Cd3AlGa2Sb3Te3 [Cm] was studied in LDA (remark: doubtful: it includes the strain energy of another functional's geometry), where its energy relative to the composition-weighted average of CdAlSbTe and CdGaSbTe in their R3m forms equals 1.556 meV/atom.